According to PBE0-D3(BJ) on r2SCAN+rVV10 geometries, one Kr atom in organosilicate glass (SiCOH) with CH2 as a quarter of its bridges (modelled as Si32C16O48H32) (at one cell's lowest site, centred 2.96 Å from the nearest atom of the undisturbed glass, closest contact Kr to H 3.00 Å) (remark: not checked against measurements; the glass is a bond-switching model) has an incorporation energy E_inc (free-gas reference, negative means bound) of -0.29 eV.
According to r²SCAN, interstitially incorporated Ru in amorphous HfSiO4 (charge state +3, E_F at midgap, averaged over the lowest-energy site of each cell) (remark: not checked against measurements; a learned potential made the glass) has a solution energy referenced to bulk Ru of 4.17 eV and a solution energy relative to an isolated Ru atom of -2.10 eV.